formula & system & method & remark & initial-state O 1s core-level binding energy shift relative to the O average in the defect-free film [eV] & O 1s binding energy shift in the initial-state approximation, relative to the same atom without the defect [eV] \\
\hline
amorphous InGaZnO$_4$ (a-InGaZnO$_4$) & O atom (bonded to 2 In and 2 Zn; 2.78 Å from the defect) at interstitial H (charge +1; as a hydroxyl; nearest metals Ga at 2.4 Å, Zn at 2.5 Å, Zn at 2.7 Å, Zn at 2.8 Å and Ga at 2.9 Å) & DFT (r2SCAN) & not checked against measurements; a learned potential made the glass; includes a lasting rearrangement of the glass; without the cell's charged background, about 0.2 eV higher per unit of positive charge; with the core hole its sign may differ & -0.57 & -0.28 \\